First-principles data

| Crystal | Case | Functional | Remark | Result |
|---|---|---|---|---|
| Al substituting for Cu at the (101)[010] symmetric tilt grain boundary in θ-CuAl2 | one antisite atom per 0.92 nm² | PBEsol | not checked against measurements; a lower structure of the clean boundary exists | segregation energy from a substitutional site in bulk CuAl2 (negative if bound) (most stable site) -0.02 eV |
| clean (110) facet of Mo | reaction MoCl5 → MoCl4* + Cl* at a full inhibitor layer of p-toluidine (bound by toluidine → C7H8N* + ½ H2; 2.0 per nm²), less one molecule per cell,, lateral cell area 1.54 nm², under 10 Pa of gas | transition-state theory on r²SCAN+rVV10 | not checked against measurements; an upper limit; with estimated vibrations | log10 of the reaction probability per collision (400 °C) 0.0 |
| amorphous InGaZnO4 (a-InGaZnO4) | Ga atom (bonded to 4 O; 3.93 Å from the defect) at an O vacancy (charge 0; the missing O was bonded to 2 In and 1 Ga; nearest metals In at 1.9 Å, In at 1.9 Å, Ga at 3.0 Å, In at 3.1 Å and Ga at 3.5 Å) | HSE06 on r²SCAN geometries | such values missed their lab check; a learned potential made the glass | quadrupole coupling C_Q of ⁷¹Ga -10.1 MHz |
| hydroxylated monoclinic HfO2(-111), with 2.3 terminal OH and 2.3 bridging OH per nm² | S atom (bonded to H and C, and to Hf of the surface; donating an H bond to O) of intact adsorbed EtSH, coverage 0.76 per nm² | HSE06 ΔSCF on r²SCAN+rVV10 geometries | not checked against measurements | core-level S 2p3/2 binding-energy shift (relative to S bonded to H and C in gaseous EtSH) -0.95 eV |
| an O dangling bond (backed by one Si) near the interface of SiO2 on Si(001) (model 2) | 3.8 Å into the amorphous SiO2 from interface 2, Fermi level at the VBM of Si, against H2 molecules | HISS | one site in one model; its depth differs with its charge; not checked against measurements | formation energy from the H-passivated site (charge -1) 3.13 eV |
| the reaction AlH(CH3)2F* → AlH(CH3)2* + F* on Al-terminated γ-TiAl(110) | - | RPBE//rev-vdW-DF2 | this method puts whole depositions too far uphill | reaction energy (each species adsorbed separately) 0.62 eV |
| dissociation of adsorbed SiH3OC(CH3)(CHC(CH3)(O)) into acac* and SiH3* on Rh(211) | acac: acetylacetonate | RPBE//rev-vdW-DF2 | the path may rise further; it probably has a faster way to split; only an estimate, as no saddle converged; further bonds break past the saddle | energy of the transition state relative to the gas-phase reactant -0.47 eV |
| H-terminated Si(001)-(2×1) under −3.0% in-plane strain | reaction Si3H8(g) + H* → SiH3* + Si2H6(g) (exchange with a surface group; the molecule's Si atom gives one of its own H atoms to the leaving group, and takes the surface's) at a surface Si atom, 2.22 nm² supercell | r²SCAN+rVV10 | - | Si-Si distance at the transition state (a bond that the reaction forms) 3.59 Å; Si-H distance at the transition state (a bond that the reaction forms, shorter of two) 1.62 Å; Si-H distance at the transition state (a bond that the reaction forms, longer of two) 2.26 Å; Si-Si distance at the transition state (a bond that the reaction breaks) 2.83 Å; Si-H distance at the transition state (a bond that the reaction breaks, shorter of two) 1.52 Å; Si-H distance at the transition state (a bond that the reaction breaks, longer of two) 1.66 Å |
| an isolated pair of neutral C and Mo atoms | lowest electronic state found, positive if the Mo end is positive | scalar-relativistic r²SCAN | - | dipole moment (0.9 Å apart) 0.62 D; dipole moment (1 Å apart) 2.15 D; dipole moment (1.1 Å apart) 2.95 D; dipole moment (1.2 Å apart) 3.59 D; dipole moment (1.3 Å apart) 4.16 D; dipole moment (1.4 Å apart) 4.62 D |
| bond-cleaving attack of water, assisted by ethylenediamine (en), on the Si–N bond of the Si3N4 cluster model Si(NHSiH3)2F-NHSiH3 in the aqueous phase | 3 extra explicit H2O, [etchant] = 1 M, associative pathway | ωB97M-V/SMD//B3LYP-D4 | this method missed its lab check | Gibbs energy of the fourth transition state relative to the separated reactants (Si-N breaks and H transfer, 25 °C) 16.1 kJ/mol; Gibbs energy of the product complex relative to the separated reactants (25 °C) -15.0 kJ/mol |
| an extra Ga atom in borosilicate glass with four B to 15 Si | charge +1, mean over cells | PBEsol on r²SCAN geometries | not checked against measurements; the glass is a bond-switching model; a lower path may be missing | barrier to migrate 10 Å from its lowest site 0.60 eV |
| reaction CuCl* + Zn* → ZnCl* + Cu* on Cu(111) | - | harmonic transition-state theory on RPBE//rev-vdW-DF2 | the saddle is only one stage's, and another may be higher; a lower minimum lies just before the saddle; DFT didn't follow the whole path | log10 of the forward rate constant in s⁻¹ (200 °C, per site at unit coverages) 13.0; log10 of the forward rate constant in s⁻¹ (300 °C, per site at unit coverages) 13.1; log10 of the forward rate constant in s⁻¹ (400 °C, per site at unit coverages) 13.1 |